{"compound": "LiCuInAlTe4", "space_group": "I-4", "method": "MS2", "remark": "doubtful: it includes the strain energy of another functional's geometry", "energy of mixing from Cu2InAlTe4 and Li2InAlTe4 in the I-4 structure [meV/atom]": 11.65}